Computed values

[r2SCAN meta-GGA] CuPS (Imm2): magnetization M = 0.00 Bohr magnetons per atom
[GGA-PBE] Li2Mn5F12 (C2/m): magnetization M = 0.79 Bohr magnetons per atom
[r2SCAN+rVV10] Ba2PCl (R-3m): magnetization M = 0.00 Bohr magnetons per atom
[HSE06+D3] LiAgTe2F10 (P-1, #2): magnetization M = 0.00 Bohr magnetons per atom